Calculated properties

Q: What does HSE06 on r2SCAN geometries give for a Ga atom (bonded to 4 O; 3.42 Å from the defect) at an O vacancy holding one H (charge -1; as H on metal; the missing O was bonded to 1 In, 1 Ga and 1 Zn; nearest metals Ga at 1.8 Å, Zn at 2.1 Å, In at 2.3 Å, Zn at 2.9 Å and Zn at 3.2 Å) in low-density amorphous InGaZnO4 (5.24 g/cm³) (remark: such values missed their lab check; a learned potential made the glass; it may ionize in a larger cell; metals trap two of the electrons, and in HSE06 such forms are almost never as stable as charge +1)?
A: The nuclear quadrupole coupling constant C_Q of ⁷¹Ga is -21.3 MHz.